When unstrained C (diamond, Fd-3m) is measured, the highest zone-centre phonon is 1332 cm⁻¹ (single crystal, Raman). When C in Fd-3m (+1.5% shear strain between [110] and [001]) is calculated with DFT-PBEsol (remark: without LO-TO splitting), the ω_max(Γ) is 1326 1/cm. When Mg3In2 in P-3m1 is calculated with DFT-r2SCAN, the Drude ħω_p (rms average over x, y and z) is 5.589 eV, the intraband plasma energy for polarisation parallel to the basal plane is 5.229 eV, the Drude plasma energy ħω_p along the c axis is 6.247 eV, the directionally averaged resistivity–mean free path product is 14.38 10⁻¹⁶ Ω m², the in-plane ρλ product is 15.49 10⁻¹⁶ Ω m² and the bulk resistivity × MFP, c direction is 12.58 10⁻¹⁶ Ω m².